Simulation summary

With r2SCAN + T-matrix and Boltzmann transport, we obtain for C on Al's site in α-Al2O3 in R-3c (charge -1, no free-carrier scattering, 1e20 defects/cm³, 300 K, relaxation-time approximation) (remark: this method missed its lab check on dopants that give free carriers; the defect's scattering is probably a little low) a phonon frequency at 50% cumulative lattice thermal conductivity of 3.9 THz and a mean free path below which phonons carry 50% of the heat of 61 nm. With r2SCAN + T-matrix and Boltzmann transport, we obtain for the F interstitial (F_i) in cubic gallium arsenide (BTE-RTA, T = 300 K, q = +1, n_def = 1e20 cm⁻³, carrier-phonon scattering not included) (remark: this method missed its lab check on dopants that give free carriers; the defect's scattering is probably a little low; rough, as an atom is too loosely held to be harmonic; its structure depends on the supercell's size) a phonon frequency at 50% cumulative lattice thermal conductivity of 1.8 THz and a mean free path below which phonons carry 50% of the heat of 110 nm. Calculations on B at the In position (B_In) in indium gallium zinc oxide (ZnInGaO4) in No. 160 (ordered model, charge +3, 1 unpaired electron, B relaxed off the site, no free-carrier scattering, 1e20 defects/cm³, 300 K, relaxation-time approximation) with PBEsol (partly with r2SCAN force constants) + T-matrix and Boltzmann transport (remark: the same calculation in r2SCAN missed its lab check on dopants that give free carriers; the defect's scattering is probably a little low; leaves out scattering by the defect's spin or reorientation; the real, disordered material conducts heat much less well) yield a phonon frequency at 50% cumulative lattice thermal conductivity of 1.2 THz and a mean free path below which phonons carry 50% of the heat of 240 nm. Calculations on the B interstitial (B_i) in zinc-blende aluminum phosphide (BTE-RTA, T = 300 K, q = +1, n_def = 1e20 cm⁻³, carrier-phonon scattering not included) with r2SCAN + T-matrix and Boltzmann transport (remark: this method missed its lab check on dopants that give free carriers; the defect's scattering is probably a little low) yield a phonon frequency at 50% cumulative lattice thermal conductivity of 3.2 THz and a mean free path below which phonons carry 50% of the heat of 94 nm.